First-principles data

formula  symmetry  functional  result
W₂OsBe₃  P6₃/mmc, hexagonal  r²SCAN  formation energy from the elements -0.17 eV atom⁻¹
Na₃LiLaBr₅  R3m, rhombohedral  HSEsol  magnetization M 0.00 Bohr magnetons per atom